413 MAX phase AlTi₄N₃, S atom occupying a N lattice site (site 2 of 2), dopant: S, 16.7%; r2SCAN meta-GGA; cell length a: 3.021 angstrom; unit cell dimension c: 24.19 angstrom; mean distance between the dopant and its 6 nearest neighbours: 2.460 angstrom; change in average atomic volume: 6.191 %
monoclinic Al₂InSc₄N₇ (Cm); r2SCAN meta-GGA; cell length a: 13.58 angstrom; lattice parameter b: 3.115 angstrom; unit cell dimension c: 7.658 angstrom
tetragonal Rh₃WMg₂ (P4/mmm); r2SCAN meta-GGA; cell length a: 2.939 angstrom; unit cell dimension c: 10.17 angstrom
hexagonal Ru₆ZrP₄ (P-6m2); r2SCAN meta-GGA; cell length a: 6.840 angstrom; unit cell dimension c: 3.708 angstrom